[rev-vdW-DF2] AlMe2Cl adsorbed on bare Pd(111), coverage 0.95 per nm², intact (remark: partly dissociated, with a bond stretched by over 18%): shortest bond from adsorbate Al to surface Pd = 2.43 Å